Relaxed structures from a DFT study of Si on Au's site at the 1/2⟨110⟩ 60° dislocation in Au (Fm-3m)

They can include metastable forms and reference structures, such as a clean host or a free molecule. Learned potentials proposed many of the starting structures, and made any amorphous part.

The defect in the dipole's cell (Au629Si), relaxed in PBEsol with the first 429 atoms held:
630
Lattice="43.9403 0 -0.7218 1.2405 28.2963 0.7132 0 0 8.6613" pbc="T T T"
Au 36.045 0.956 -0.277
Au 20.598 1.246 -0.286
Au 27.482 3.318 -0.309
Au 32.586 3.256 -0.284
Au 22.343 3.484 -0.265
Au 42.462 10.467 -0.264
Au 44.093 12.923 -0.321
Au 37.706 3.279 -0.156
Au 29.203 5.614 -0.243
Au 34.266 5.583 -0.192
Au 24.117 5.735 -0.234
Au 30.933 7.942 -0.177
Au 25.957 8.037 -0.189
Au 40.888 8.031 -0.162
Au 37.557 10.347 -0.157
Au 39.202 12.779 -0.186
Au 40.848 15.215 -0.201
Au 42.473 17.647 -0.219
Au 41.219 1.049 -0.068
Au 39.33 5.637 -0.109
Au 35.922 7.942 -0.146
Au 42.842 3.41 -0.025
Au 3.418 10.666 0.269
Au 1.867 8.208 0.388
Au 1.799 15.387 0.369
Au 20.11 27.293 0.397
Au 40.818 26.998 0.543
Au 42.774 22.468 0.58
Au 0.494 5.775 0.713
Au 44.384 24.811 0.692
Au 2.457 1.239 0.805
Au 4.097 3.591 0.917
Au 7.662 1.351 1.085
Au 30.035 3.273 1.136
Au 18.012 1.334 1.193
Au 12.848 1.4 1.218
Au 35.143 3.259 1.212
Au 24.919 3.391 1.15
Au 19.751 3.582 1.217
Au 31.735 5.588 1.218
Au 26.666 5.664 1.198
Au 21.545 5.822 1.233
Au 5.761 5.899 1.224
Au 43.357 8.107 1.224
Au 40.011 10.398 1.245
Au 41.647 12.837 1.196
Au 43.294 15.285 1.17
Au 38.634 0.983 1.28
Au 9.334 3.659 1.262
Au 14.542 3.7 1.284
Au 36.798 5.597 1.295
Au 16.305 5.97 1.303
Au 33.429 7.931 1.283
Au 28.44 7.978 1.257
Au 38.409 7.977 1.301
Au 23.492 8.119 1.263
Au 18.646 8.322 1.307
Au 41.597 20.023 1.274
Au 43.805 1.14 1.448
Au 40.27 3.332 1.357
Au 41.872 5.698 1.374
Au 11.007 5.981 1.366
Au 9.122 8.33 1.445
Au 13.89 8.419 1.369
Au 20.42 10.669 1.357
Au 15.572 10.831 1.417
Au 10.721 10.801 1.496
Au 12.356 13.234 1.533
Au 17.24 13.196 1.471
Au 18.917 15.545 1.533
Au 4.005 22.616 1.545
Au 2.067 27.171 1.468
Au 5.866 10.718 1.619
Au 7.485 13.149 1.627
Au 9.132 15.587 1.625
Au 14.023 15.634 1.564
Au 10.79 18.008 1.618
Au 15.715 18.008 1.606
Au 7.477 20.34 1.625
Au 12.456 20.394 1.639
Au 9.081 22.722 1.625
Au 5.604 24.982 1.56
Au 7.237 27.334 1.633
Au 4.296 8.295 1.67
Au 4.246 15.476 1.737
Au 5.88 17.917 1.686
Au 2.531 20.204 1.712
Au 17.445 20.357 1.665
Au 14.144 22.739 1.703
Au 10.732 25.063 1.705
Au 0.971 10.565 1.813
Au 2.598 13.026 1.765
Au 0.98 17.745 1.847
Au 15.841 25.058 1.786
Au 12.407 27.382 1.825
Au 17.54 27.356 1.858
Au 41.772 24.726 1.986
Au 43.414 27.073 2.108
Au 1.488 3.501 2.22
Au 3.093 5.848 2.314
Au 5.052 1.319 2.366
Au 36.045 0.956 2.61
Au 20.598 1.246 2.601
Au 10.262 1.38 2.627
Au 27.482 3.318 2.578
Au 32.586 3.256 2.603
Au 22.343 3.484 2.622
Au 6.723 3.623 2.591
Au 29.203 5.614 2.644
Au 42.462 10.467 2.623
Au 44.093 12.923 2.566
Au 44.024 20.101 2.555
Au 15.429 1.388 2.66
Au 37.706 3.279 2.731
Au 11.938 3.695 2.737
Au 17.148 3.66 2.698
Au 34.266 5.583 2.695
Au 24.117 5.735 2.653
Au 18.942 5.908 2.709
Au 30.933 7.942 2.711
Au 35.922 7.942 2.741
Au 25.957 8.037 2.698
Au 40.888 8.031 2.725
Au 21.054 8.219 2.725
Au 37.557 10.347 2.73
Au 39.202 12.779 2.701
Au 40.848 15.215 2.687
Au 42.473 17.647 2.668
Au 41.219 1.049 2.819
Au 39.33 5.637 2.779
Au 8.383 5.939 2.796
Au 13.651 5.997 2.784
Au 11.514 8.386 2.846
Au 16.263 8.397 2.781
Au 22.843 10.556 2.78
Au 17.998 10.77 2.828
Au 42.842 3.41 2.863
Au 13.146 10.839 2.897
Au 19.678 13.114 2.891
Au 14.798 13.238 2.943
Au 1.439 22.538 2.922
Au 3.031 24.902 2.941
Au 6.713 8.3 2.967
Au 8.297 10.752 2.992
Au 9.92 13.196 3.019
Au 11.576 15.624 3.033
Au 16.472 15.608 2.99
Au 18.173 17.963 3.049
Au 6.548 22.679 3.028
Au 4.653 27.264 2.984
Au 5.044 13.1 3.134
Au 6.69 15.538 3.118
Au 8.333 17.971 3.086
Au 13.252 18.023 3.052
Au 4.998 20.283 3.091
Au 9.963 20.378 3.069
Au 14.952 20.387 3.098
Au 11.613 22.74 3.112
Au 8.168 25.039 3.072
Au 3.418 10.666 3.156
Au 3.428 17.845 3.199
Au 16.676 22.719 3.165
Au 18.393 25.019 3.232
Au 13.289 25.069 3.204
Au 9.827 27.364 3.191
Au 1.867 8.208 3.275
Au 1.799 15.387 3.256
Au 20.11 27.293 3.284
Au 14.975 27.384 3.3
Au 40.818 26.998 3.43
Au 42.774 22.468 3.467
Au 0.494 5.775 3.6
Au 44.384 24.811 3.579
Au 2.457 1.239 3.692
Au 4.097 3.591 3.804
Au 7.662 1.351 3.972
Au 30.035 3.273 4.023
Au 24.919 3.391 4.037
Au 18.012 1.334 4.08
Au 12.848 1.4 4.105
Au 35.143 3.259 4.099
Au 19.751 3.582 4.104
Au 9.334 3.659 4.149
Au 31.735 5.588 4.105
Au 26.666 5.664 4.085
Au 21.545 5.822 4.12
Au 5.761 5.899 4.111
Au 28.44 7.978 4.144
Au 43.357 8.107 4.111
Au 40.011 10.398 4.132
Au 41.647 12.837 4.083
Au 43.294 15.285 4.057
Au 38.634 0.983 4.167
Au 40.27 3.332 4.244
Au 14.542 3.7 4.171
Au 36.798 5.597 4.182
Au 16.305 5.97 4.191
Au 33.429 7.931 4.17
Au 38.409 7.977 4.188
Au 23.492 8.119 4.15
Au 18.646 8.322 4.194
Au 20.42 10.669 4.245
Au 41.597 20.023 4.161
Au 43.805 1.14 4.335
Au 41.872 5.698 4.261
Au 11.007 5.981 4.253
Au 9.122 8.33 4.332
Au 13.89 8.419 4.257
Au 15.572 10.831 4.304
Au 10.721 10.801 4.383
Au 12.356 13.234 4.42
Au 17.24 13.196 4.358
Au 18.917 15.545 4.42
Au 4.005 22.616 4.433
Au 5.604 24.982 4.447
Au 2.067 27.171 4.355
Au 5.866 10.718 4.506
Au 7.485 13.149 4.514
Au 9.132 15.587 4.512
Au 14.023 15.634 4.451
Au 10.79 18.008 4.505
Au 15.715 18.008 4.493
Au 7.477 20.34 4.512
Au 12.456 20.394 4.526
Au 9.081 22.722 4.512
Au 7.237 27.334 4.52
Au 4.296 8.295 4.557
Au 4.246 15.476 4.624
Au 5.88 17.917 4.573
Au 2.531 20.204 4.599
Au 17.445 20.357 4.552
Au 14.144 22.739 4.59
Au 10.732 25.063 4.592
Au 0.971 10.565 4.7
Au 2.598 13.026 4.652
Au 0.98 17.745 4.734
Au 15.841 25.058 4.673
Au 12.407 27.382 4.712
Au 17.54 27.356 4.746
Au 41.772 24.726 4.873
Au 43.414 27.073 4.996
Au 1.488 3.501 5.107
Au 3.093 5.848 5.201
Au 5.052 1.319 5.253
Au 44.024 20.101 5.442
Au 36.045 0.956 5.497
Au 20.598 1.246 5.488
Au 10.262 1.38 5.514
Au 15.429 1.388 5.547
Au 27.482 3.318 5.465
Au 32.586 3.256 5.49
Au 22.343 3.484 5.51
Au 6.723 3.623 5.478
Au 29.203 5.614 5.531
Au 24.117 5.735 5.54
Au 42.462 10.467 5.51
Au 44.093 12.923 5.453
Au 37.706 3.279 5.618
Au 11.938 3.695 5.624
Au 17.148 3.66 5.586
Au 34.266 5.583 5.582
Au 18.942 5.908 5.596
Au 30.933 7.942 5.598
Au 35.922 7.942 5.628
Au 25.957 8.037 5.586
Au 40.888 8.031 5.612
Au 21.054 8.219 5.612
Au 37.557 10.347 5.617
Au 39.202 12.779 5.588
Au 40.848 15.215 5.574
Au 42.473 17.647 5.555
Au 41.219 1.049 5.706
Au 39.33 5.637 5.666
Au 8.383 5.94 5.683
Au 13.651 5.997 5.671
Au 11.514 8.386 5.733
Au 16.263 8.397 5.668
Au 22.843 10.556 5.667
Au 17.998 10.77 5.715
Au 42.842 3.41 5.75
Au 13.145 10.839 5.784
Au 19.678 13.114 5.778
Au 14.798 13.238 5.83
Au 1.439 22.538 5.809
Au 3.031 24.902 5.828
Au 6.713 8.3 5.855
Au 8.297 10.752 5.879
Au 9.92 13.196 5.906
Au 11.576 15.624 5.92
Au 16.472 15.608 5.877
Au 13.252 18.023 5.939
Au 18.173 17.963 5.936
Au 6.548 22.679 5.916
Au 4.653 27.264 5.871
Au 3.418 10.666 6.043
Au 5.044 13.1 6.021
Au 6.69 15.538 6.005
Au 8.333 17.971 5.973
Au 4.998 20.283 5.978
Au 9.963 20.378 5.956
Au 14.952 20.387 5.985
Au 11.613 22.74 5.999
Au 8.168 25.039 5.959
Au 1.799 15.387 6.143
Au 3.428 17.845 6.086
Au 16.676 22.719 6.052
Au 18.393 25.019 6.119
Au 13.289 25.069 6.091
Au 9.827 27.364 6.078
Au 1.867 8.208 6.162
Au 20.11 27.293 6.171
Au 14.975 27.384 6.187
Au 40.818 26.998 6.317
Au 42.774 22.468 6.354
Au 0.494 5.775 6.487
Au 44.384 24.811 6.466
Au 2.457 1.239 6.579
Au 4.097 3.591 6.692
Au 7.662 1.351 6.859
Au 30.035 3.273 6.91
Au 24.919 3.391 6.925
Au 43.294 15.285 6.944
Au 18.012 1.334 6.968
Au 12.848 1.4 6.992
Au 35.143 3.259 6.987
Au 19.751 3.582 6.991
Au 9.334 3.659 7.037
Au 31.735 5.588 6.992
Au 26.666 5.664 6.973
Au 21.545 5.822 7.007
Au 5.761 5.899 6.998
Au 28.44 7.978 7.031
Au 23.492 8.119 7.038
Au 43.357 8.107 6.999
Au 40.011 10.398 7.019
Au 41.647 12.837 6.971
Au 41.597 20.023 7.048
Au 38.634 0.983 7.053
Au 40.27 3.332 7.131
Au 14.542 3.7 7.058
Au 36.798 5.597 7.069
Au 41.872 5.698 7.149
Au 11.007 5.981 7.14
Au 16.305 5.97 7.078
Au 33.429 7.931 7.057
Au 38.409 7.977 7.075
Au 18.646 8.322 7.081
Au 13.89 8.419 7.144
Au 20.42 10.669 7.131
Au 43.805 1.14 7.223
Au 9.122 8.33 7.219
Au 15.572 10.831 7.191
Au 17.24 13.196 7.245
Au 2.067 27.171 7.242
Au 10.721 10.801 7.27
Au 12.356 13.234 7.307
Au 18.917 15.545 7.307
Au 14.023 15.634 7.338
Au 4.005 22.616 7.32
Au 5.604 24.982 7.334
Au 4.296 8.295 7.444
Au 5.866 10.718 7.393
Au 7.485 13.149 7.402
Au 9.132 15.587 7.399
Au 10.79 18.008 7.392
Au 15.715 18.008 7.38
Au 7.477 20.34 7.399
Au 12.456 20.394 7.413
Au 17.445 20.357 7.439
Au 9.081 22.722 7.399
Au 7.237 27.334 7.407
Au 2.598 13.026 7.539
Au 4.246 15.476 7.511
Au 5.88 17.917 7.461
Au 2.531 20.204 7.486
Au 14.144 22.739 7.477
Au 10.732 25.063 7.479
Au 0.971 10.565 7.586
Au 0.98 17.745 7.621
Au 15.841 25.058 7.56
Au 12.407 27.382 7.599
Au 17.54 27.356 7.633
Au 41.772 24.726 7.76
Au 43.414 27.073 7.883
Au 1.488 3.502 7.994
Au 5.052 1.319 8.14
Au 3.093 5.848 8.088
Au 44.024 20.101 8.33
Au 10.262 1.38 8.401
Au 15.429 1.388 8.434
Au 6.723 3.623 8.365
Au 11.938 3.695 8.511
Au 17.148 3.66 8.472
Au 18.942 5.908 8.483
Au 21.054 8.219 8.499
Au 8.383 5.939 8.569
Au 13.651 5.997 8.558
Au 11.514 8.386 8.62
Au 16.263 8.397 8.555
Au 22.843 10.556 8.554
Au 17.998 10.77 8.602
Au 6.713 8.3 8.741
Au 13.146 10.839 8.671
Au 19.678 13.114 8.665
Au 14.798 13.238 8.717
Au 1.439 22.538 8.695
Au 3.031 24.902 8.715
Au 8.297 10.752 8.766
Au 9.92 13.196 8.793
Au 11.576 15.624 8.807
Au 16.472 15.608 8.764
Au 13.252 18.023 8.826
Au 18.173 17.963 8.823
Au 9.963 20.378 8.843
Au 6.548 22.679 8.802
Au 8.168 25.039 8.846
Au 4.653 27.264 8.757
Au 5.044 13.1 8.908
Au 6.69 15.538 8.892
Au 8.333 17.971 8.86
Au 4.998 20.283 8.865
Au 14.952 20.387 8.872
Au 11.613 22.74 8.886
Au 16.676 22.719 8.939
Au 3.428 17.845 8.973
Au 18.393 25.019 9.006
Au 13.289 25.069 8.977
Au 9.827 27.364 8.965
Au 14.975 27.384 9.074
Au 30.893 0.941 -0.378
Au 25.769 1.042 -0.357
Au 32.639 10.305 -0.13
Au 27.72 10.377 -0.127
Au 29.423 12.728 -0.072
Au 34.32 12.701 -0.113
Au 35.976 15.13 -0.101
Au 37.594 17.571 -0.065
Au 24.542 12.898 -0.039
Au 31.102 15.095 -0.03
Au 26.22 15.244 0.026
Au 32.755 17.488 0.005
Au 39.166 20.016 -0.027
Au 21.355 15.455 0.071
Au 27.914 17.602 0.075
Au 23.059 17.794 0.138
Au 34.32 19.951 0.082
Au 32.319 22.368 0.145
Au 37.505 22.378 0.134
Si 29.615 20.049 0.238
Au 24.87 20.134 0.191
Au 19.934 20.301 0.221
Au 26.878 22.466 0.232
Au 28.736 24.633 0.224
Au 33.959 24.656 0.193
Au 21.753 22.607 0.272
Au 39.155 24.695 0.328
Au 23.526 24.866 0.307
Au 30.441 26.929 0.267
Au 35.615 26.952 0.299
Au 25.279 27.099 0.326
Au 33.462 0.942 1.096
Au 28.334 0.974 1.068
Au 23.189 1.142 1.119
Au 30.177 10.325 1.314
Au 35.101 10.315 1.305
Au 25.277 10.458 1.322
Au 36.762 12.735 1.299
Au 38.409 15.172 1.3
Au 40.024 17.603 1.316
Au 31.872 12.699 1.353
Au 26.981 12.806 1.385
Au 22.11 13.007 1.424
Au 33.543 15.097 1.379
Au 28.661 15.163 1.434
Au 35.17 17.533 1.422
Au 23.787 15.343 1.493
Au 30.315 17.56 1.452
Au 31.914 19.939 1.532
Au 36.739 19.991 1.49
Au 25.481 17.681 1.557
Au 20.62 17.89 1.597
Au 27.289 20.029 1.592
Au 29.58 22.305 1.607
Au 34.901 22.35 1.566
Au 31.325 24.611 1.646
Au 22.407 20.224 1.655
Au 40.113 22.412 1.695
Au 24.313 22.524 1.699
Au 19.21 22.672 1.725
Au 36.552 24.669 1.669
Au 26.117 24.77 1.721
Au 33.017 26.923 1.708
Au 27.871 26.99 1.733
Au 20.952 24.952 1.776
Au 38.213 26.97 1.835
Au 22.69 27.203 1.81
Au 30.894 0.942 2.51
Au 25.77 1.041 2.531
Au 32.639 10.304 2.755
Au 27.72 10.378 2.758
Au 29.424 12.734 2.808
Au 34.32 12.703 2.773
Au 24.541 12.892 2.847
Au 31.099 15.107 2.845
Au 35.976 15.132 2.787
Au 37.59 17.574 2.824
Au 26.217 15.226 2.911
Au 32.742 17.499 2.889
Au 39.163 20.016 2.862
Au 21.355 15.454 2.959
Au 27.893 17.551 2.97
Au 23.054 17.793 3.025
Au 29.61 19.91 3.027
Au 34.331 19.947 2.963
Au 32.264 22.332 3.038
Au 37.499 22.375 3.022
Au 24.848 20.128 3.076
Au 19.936 20.3 3.11
Au 26.921 22.43 3.111
Au 33.944 24.634 3.082
Au 28.73 24.65 3.113
Au 21.755 22.603 3.16
Au 39.152 24.694 3.216
Au 23.527 24.862 3.195
Au 30.44 26.931 3.155
Au 35.608 26.945 3.186
Au 25.28 27.097 3.217
Au 33.462 0.941 3.983
Au 28.332 0.97 3.955
Au 23.188 1.144 4.005
Au 30.175 10.326 4.199
Au 35.101 10.315 4.192
Au 25.275 10.453 4.21
Au 31.872 12.692 4.235
Au 36.761 12.735 4.187
Au 38.409 15.171 4.187
Au 40.025 17.602 4.202
Au 26.977 12.791 4.274
Au 22.11 13.007 4.312
Au 28.656 15.123 4.326
Au 33.539 15.098 4.263
Au 35.162 17.536 4.31
Au 23.786 15.342 4.381
Au 30.328 17.47 4.365
Au 25.472 17.678 4.447
Au 31.985 19.903 4.445
Au 36.731 19.991 4.385
Au 20.624 17.891 4.487
Au 27.231 20.013 4.499
Au 29.582 22.35 4.516
Au 34.892 22.338 4.452
Au 31.332 24.614 4.533
Au 22.415 20.225 4.551
Au 40.114 22.413 4.581
Au 24.32 22.516 4.583
Au 19.21 22.672 4.611
Au 36.543 24.664 4.555
Au 26.125 24.753 4.603
Au 33.016 26.922 4.595
Au 27.868 26.984 4.627
Au 20.952 24.952 4.662
Au 38.208 26.968 4.721
Au 22.689 27.204 4.695
Au 30.89 0.939 5.396
Au 25.769 1.042 5.418
Au 32.638 10.303 5.643
Au 27.719 10.373 5.647
Au 29.422 12.719 5.702
Au 34.318 12.701 5.659
Au 24.54 12.894 5.736
Au 31.104 15.074 5.736
Au 35.974 15.131 5.672
Au 37.592 17.572 5.707
Au 39.164 20.016 5.747
Au 26.216 15.229 5.8
Au 21.356 15.456 5.846
Au 32.746 17.493 5.792
Au 27.894 17.554 5.851
Au 23.062 17.8 5.918
Au 29.613 19.88 5.855
Au 34.309 19.949 5.894
Au 32.269 22.316 5.916
Au 37.504 22.377 5.907
Au 24.888 20.138 5.999
Au 19.935 20.301 5.997
Au 26.915 22.421 5.998
Au 21.755 22.606 6.045
Au 28.734 24.618 6.021
Au 33.936 24.632 5.968
Au 30.434 26.924 6.042
Au 39.154 24.695 6.101
Au 23.526 24.865 6.077
Au 35.605 26.943 6.074
Au 25.279 27.099 6.098
Au 28.333 0.972 6.842
Au 33.458 0.94 6.868
Au 23.188 1.143 6.892
Au 30.176 10.322 7.089
Au 35.101 10.315 7.079
Au 25.275 10.457 7.098
Au 31.872 12.691 7.128
Au 36.761 12.735 7.073
Au 38.408 15.171 7.073
Au 40.024 17.602 7.089
Au 26.978 12.8 7.163
Au 22.111 13.009 7.199
Au 28.657 15.14 7.217
Au 33.542 15.09 7.151
Au 35.173 17.529 7.195
Au 23.789 15.35 7.268
Au 30.325 17.48 7.254
Au 25.492 17.698 7.336
Au 36.739 19.991 7.267
Au 34.906 22.353 7.335
Au 20.622 17.891 7.372
Au 31.843 19.928 7.401
Au 27.388 20.06 7.446
Au 22.414 20.226 7.432
Au 29.609 22.227 7.433
Au 31.312 24.595 7.414
Au 36.553 24.67 7.44
Au 40.115 22.413 7.469
Au 24.311 22.529 7.469
Au 19.211 22.673 7.498
Au 26.117 24.768 7.48
Au 20.952 24.953 7.55
Au 33.006 26.918 7.479
Au 27.872 26.985 7.509
Au 38.213 26.971 7.607
Au 22.69 27.204 7.583
